According to HSE06@PBE, Si$_{11}$GeN$_{16}$ (space group P1, No. 1) (uniaxial strain ∥ [001]: +2%) has a calculated lowest direct band-gap energy E$_{dir}$ of 5.857 eV.
According to revPBE+D3(BJ), Mg$_{5}$Se$_{4}$Te (space group I$\bar{4}$m2, No. 119) has an electron effective mass m* of 0.19 m₀.
According to BLYP, Ca2MgNiO6 (space group P4/mmm) has a density of states within about 0.2 eV of the Fermi energy of 0.790 states/eV per atom and a spin polarization near the Fermi level of -32.53 %.
At the PBE+D3(BJ) level, HfSeTe (space group P3m1, No. 156) (uniaxial strain ∥ [11$\bar{2}$0]: +3%) shows an atomic volume of 26.9 Å³ per atom.
According to PBE, Heusler MnNi$_{2}$Ge has a formation energy per atom of -0.23 eV per atom.
According to BLYP, Cs$_{2}$PdAuF$_{6}$ (space group Fm$\bar{3}$m, No. 225) has a density of states within about 0.2 eV of the Fermi energy of 0.318 states/eV per atom.
According to WC, HfWO4 (space group P4/mmm) (+1.5% uniaxial strain along [001]) has a density of states within about 0.2 eV of the Fermi energy of 0.773 states/eV per atom.
According to LDA, Sc$_{5}$B$_{2}$N$_{7}$ (space group R3m, No. 160) has an electron effective mass m* of 2.15 m₀.